Computed values

a-InGaZnO4 at a low density of 4.75 g/cm³, O atom (of a hydroxyl; neighbours Ga at 1.90 Å (which has 4 O), Zn at 2.07 Å (5 O), In at 2.52 Å (5 O); H at 0.972 Å; 0.97 Å from the defect) at interstitial H (charge -1; as a hydroxyl; nearest metals Ga at 2.5 Å, Zn at 2.5 Å, Ga at 2.9 Å, Zn at 2.9 Å and Zn at 3.2 Å) / r2SCAN ΔSCF (remark: a learned potential made the glass; metals trap two of the electrons, and in HSE06 such forms are almost never as stable as charge +1; includes a lasting rearrangement of the glass; without the cell's charged background, about 0.2 eV higher per unit of positive charge) / O 1s XPS binding energy shift vs. the mean over O atoms in the defect-free film 1.45 eV